{"compound": "K5HCl4", "space_group": "R-3m, No. 166", "method": "r2SCAN+rVV10", "hole mass (in the ab plane) [m_e]": 4.3}
{"compound": "Cd2TeSe", "space_group": "P3m1, No. 156", "method": "r2SCAN+rVV10", "distance to the next valence band [eV]": 0.00}
{"compound": "Cr3Sr5F19", "space_group": "P1, No. 1", "method": "r2SCAN+U", "nearest neighbours (Cr–F) [Å]": 1.84, "nearest neighbours (Sr–F) [Å]": 2.32}
{"compound": "Ga3LaCa", "space_group": "Cmcm, No. 63", "method": "DFT-r2SCAN", "mean Bader basin volume (Ca) [Å³]": 16.2, "mean Bader basin volume (La) [Å³]": 24.2, "mean Bader basin volume (Ga) [Å³]": 28.0}
{"compound": "RhNi4Fe", "space_group": "Amm2, No. 38", "method": "DFT-r2SCAN", "magnetic moment [μB per atom]": 1.14}
{"compound": "InRh3Hf2", "space_group": "P4/mmm, No. 123", "method": "DFT-r2SCAN", "electrons per atom (filled shells, In 5p)": 2.1, "band centre from the Fermi level (filled shells, In 5p) [eV]": -4.03}
{"compound": "Rh2TiY", "space_group": "P4/mmm, No. 123", "method": "DFT-r2SCAN", "interband ε2 (3 eV)": 16, "interband ε2 (5 eV)": 9.8}
{"compound": "RbV3Sb5", "space_group": "P6/mmm", "method": "r2SCAN+rVV10", "electrons per atom (filled shells, Sb 5p)": 3.5, "band centre from the Fermi level (filled shells, Sb 5p) [eV]": -3.26}